DFT results

Crystal  System  Theory  R(Ga-Al) in the transition-state geometry, new bond [Å]  R(Ga-H) in the transition-state geometry, new bond [Å]  R(Al-H) in the transition-state geometry, bond broken [Å]  Lower bound on the TS imaginary frequency [1/cm]
H-precovered AlN(0001)  reaction GaH(g) + H* → GaH2* (insertion in a surface bond) at a surface Al atom, H adatoms at 0.75 per surface atom, 1.00 nm² cell  r²SCAN+rVV10  2.68  1.56  3.06  322